Calculated properties

According to HSE06-D3(BJ)//r2SCAN+rVV10, the reaction Cl* + Hf(NMe2)4 → NMe2* + HfCl(NMe2)3 (Hf(NMe2)4 = tetrakis(dimethylamido)hafnium) on (-111) facet of monoclinic HfO2 bearing 2.3 terminal and 6.9 bridging chlorine atoms per square nanometer (1.31 nm² periodic slab model) (remark: not checked against measurements; includes the strain of a crowded layer) has a reaction energy (from the separated reactants to the adsorbed products) of -0.85 eV, a reaction energy (from the separated reactants to the separated products) of -0.04 eV and a desorption energy of the gaseous product of 0.81 eV.